| formula | space group | case | measured | method | remark | result |
|---|---|---|---|---|---|---|
| Ti4CN3 | P2/m | - | - | BEEF-vdW | - | average volume per atom 9.8 Å³/atom |
| CaCsCO3F | P-6m2 | - | - | LDA | - | orientationally averaged electronic relative permittivity ε_r,∞ 2.687; zero-frequency electronic refractive index (directional average) 1.639; birefringence n_∥ − n_⊥ relative to the optic axis -0.120 |
| NiRh2MgC | P4/mmm | - | - | OFR2 | - | average DOS within approximately ±0.2 eV of the Fermi level 0.282 states/eV per atom |
| MgCa2PAs | Cmc21 | - | - | GGA-PBEsol | - | hole effective mass (harmonic mean over directions) 1.451 m_e; isotropic shear modulus μ (Hill approximation) 31.90 GPa; aggregate Young's modulus Y (VRH) 78.92 GPa; polycrystalline Poisson's ratio ν (Hill average) 0.237; polycrystalline longitudinal elastic wave velocity v_l 5.632 km/s |
| Al3CoNb3Si2 | P-62m | - | - | SG4 | - | average DOS within approximately ±0.2 eV of the Fermi level 0.442 states/eV per atom |
| InAu2 | I4/mmm | - | - | vdW-DF3-opt2 | doubtful: it includes the strain energy of another functional's geometry | ΔH_f -0.14 eV/atom |
| Al3CuNiPt | P4mm | - | - | MACE-MPA-0 (machine-learned potential) | - | bulk modulus K 166 GPa |
| D022 VPt3 | I4/mmm | +1.5% uniaxial strain along [110] | unstrained VPt3 (phase not stated): ordered moment 1 μB (for V, 1.7 K, atomically ordered) | WC | - | average DOS within approximately ±0.2 eV of the Fermi level 0.952 states/eV per atom; mean Fermi velocity ⟨v_F⟩ 2.977 10⁵ m/s; DOS spin polarization near E_F 30.00 %; maximum site-projected spin moment 0.564 μB |